{"compound": "RuRh5Ni2", "space_group": "I4/mmm", "system": "Os substituting for Ru, 1 in 4", "method": "r2SCAN+rVV10", "density of states within about 0.4 eV of the Fermi level [states/eV per atom]": 1.031, "spin polarisation near the Fermi level [%]": -13.05, "net spin moment of the cell [μB]": 22.14, "largest spin moment on one atom [μB]": 1.248}
{"compound": "molybdenum aluminum carbide Mo2AlC", "space_group": "R3m", "system": "(11-20) surface plane, 7.5-Å-thick slab", "method": "LDA", "density of states within about 0.2 eV of the Fermi level [states/eV per atom]": 0.735}
{"compound": "OsO2Cl2", "system": "F substituting for Cl in a sheet, 1 in 8", "method": "LDA", "remark": "doubtful", "net spin moment of the cell [μB]": 0.001, "largest spin moment on one atom [μB]": 0.002}
{"compound": "Y3Te2S2", "space_group": "C2/m", "system": "(001) surface, 14.4 Å film", "method": "r2SCAN", "surface energy [J/m2]": 0.4}